Simulation summary

Q: What does DFT (r2SCAN) give for the (100) surface of CsNaPd4Si4 [Amm2]?
A: The electron work function is 1.29 eV.

Task: estimate the DFT (PBE) result for the (111) surface plane of LiPt2Sn [Fm-3m].
Answer: electron work function 3.55 eV

Task: estimate the DFT (r2SCAN) result for the (111) surface plane of MgPt2Sb [Fm-3m].
Answer: electron work function 4.74 eV

Q: What does DFT (r2SCAN) give for the (211) surface plane of MgZrAl2 [P4/mmm]?
A: The electron work function is 3.84 eV.

Task: estimate the DFT (r2SCAN) result for the (11-23) surface plane of BaNi12B6 [R-3m] (treated as non-magnetic).
Answer: electron work function 4.35 eV

Task: estimate the DFT (r2SCAN) result for the (001) surface plane of BaIr2Ga2 [I4/mmm].
Answer: electron work function 1.76 eV

Task: estimate the r²SCAN+rVV10 result for the (100) surface of RhPb2 [I4/mcm].
Answer: electron work function 3.95 eV

Task: estimate the r²SCAN+rVV10 result for the (100) surface plane of LaIrGe3 [I4mm].
Answer: electron work function 4.17 eV

Task: estimate the r²SCAN+rVV10 result for the (101) surface plane of PdTl2 [I4/mcm].
Answer: electron work function 4.01 eV

Task: estimate the DFT (PBE) result for the (10-12) surface plane of hcp Ru.
Answer: electron work function 4.59 eV
Experiment gives Ru (P63/mmc) a work function of 4.73 eV (contact potential difference).

Task: estimate the DFT (PBE) result for the (001) surface plane of NbRh2 [Pnma].
Answer: electron work function 4.02 eV

Q: What does r²SCAN+rVV10 give for the (100) surface plane of LaSb2 [I4/mmm]?
A: The electron work function is 4.02 eV.

Task: estimate the r²SCAN+rVV10 result for the (011) surface plane of BaSiH2 [Pnma].
Answer: electron work function 2.83 eV

Q: What does DFT (r2SCAN) give for the (331) surface plane of BaPaIr2 [Fm-3m]?
A: The electron work function is 2.21 eV.

Task: estimate the DFT (r2SCAN) result for the (001) surface plane of Ba2Pd2Cd [Immm].
Answer: electron work function 2.01 eV

Task: estimate the DFT (PBE) result for the (010) surface of CsNi4S4 [Cmmm] (no spin).
Answer: electron work function 1.91 eV